{"formula": "Ir5 Re1", "sg": "Cmmm", "case": "+3% biaxial strain parallel to (001)", "xc": "HSEsol", "calculated band gap [eV]": 0.0}
{"formula": "cubic perovskite BaFeO₃", "case": "-1.2% biaxial strain parallel to (111)", "xc": "r2SCAN+SOC", "density of states within about 0.2 eV of the Fermi level [states/eV per atom]": 0.144, "largest spin moment on one atom [μB]": 3.425, "largest orbital moment on one atom, in size [μB]": 0.016}